Simulation summary

P3121 BaZnO2(10-10) on F-43m ScNiSb(110), fit 2
functional: r²SCAN+rVV10
work of separation per unit area: 1.91 J m⁻²
minimum interfacial distance: 1.95 angstrom
interface dipole potential step ΔV: -2.28 eV

Cd₃Ti/a-SiO₂ stack
functional: r²SCAN with HSE06 band edges
remark: a learned potential made the glass; doubtful
hole Schottky barrier: 5.53 eV

Ag(100) [Fm-3m]/CaHCl(001) [P4/nmm] Schottky contact
functional: r²SCAN+rVV10 with HSE06 band edges
remark: this method failed a lab check: a barrier's change between two metals on one substrate
electron Schottky barrier: 1.52 eV
hole Schottky barrier: 3.41 eV

ZrSe₂/MoSe₂ van der Waals heterostructure
functional: r²SCAN+rVV10
interlayer adhesion energy: 15.6 meV Å⁻²
vdW gap width: 3.50 angstrom
potential step due to the interface dipole: 0.0757 eV

Cmce FeSi2(110) on I4/mcm SrS2(100)
functional: r²SCAN+rVV10 with HSE06 band edges
valence band discontinuity ΔEv (positive if higher in FeSi₂): 0.665 eV
conduction band discontinuity ΔEc (positive if higher in FeSi₂): -0.0878 eV

CrIr/a-Al₂O₃ stack
functional: r²SCAN
remark: a learned potential made the glass
vacuum work function of the electrode cleaved from the insulator: 4.49 eV
work of separation with slabs frozen at the interface geometry: 2.05 J m⁻²

InGaP₂(100) [P-4m2] [zincblende (110)] grown on Sb₂S₃(100) [Pnma]
functional: r²SCAN+rVV10
work of separation per unit area: 0.396 J m⁻²
minimum interfacial distance: 2.70 angstrom
interface dipole potential step ΔV: 0.423 eV

Ca(111) [Fm-3m] grown on ZrPtGe(001) [Pnma]
functional: r²SCAN+rVV10
work of separation per unit area: 2.74 J m⁻²
minimum interfacial distance: 2.90 angstrom
contact potential difference Φ(Ca) − Φ(ZrPtGe): -1.38 eV